Calculated properties

[PET-OMat-S (machine-learned potential)] TiAl in Pmmm, No. 47, P4/mmm-type ordering: configurational energy (Pmmm ordering taken as zero) = -194.0 meV per atom
[DFT-PBEsol] HfMoV2O8 in P2, No. 3: mean atomic volume = 12 A^3/atom